Computed values

Q: What does r²SCAN give for dysprosium aluminum silicide (DyAl2Si2) [P-3m1]?
A: The ε2^inter(0.5 eV) is 8.1, the ε2^inter(0.75 eV) is 12, the ε2^inter(1 eV) is 19, the ε2^inter(1.25 eV) is 18, the ε2^inter(1.5 eV) is 16 and the ε2^inter(2 eV) is 15.

Task: estimate the r²SCAN result for Y2CuAu3Ga4 intermetallic [P-4m2].
Answer: ε2^inter(0.5 eV) 56, ε2^inter(0.75 eV) 37, ε2^inter(1 eV) 20, ε2^inter(1.25 eV) 15, ε2^inter(1.5 eV) 18 and ε2^inter(2 eV) 13

Task: estimate the r²SCAN result for Cu2GeSeS2 [Imm2].
Answer: ε2^inter(3 eV) 4.8 and ε2^inter(5 eV) 7.1

Task: estimate the r²SCAN result for Y8BSe3S4 [R-3m].
Answer: ε2^inter(3 eV) 2.7 and ε2^inter(5 eV) 5.5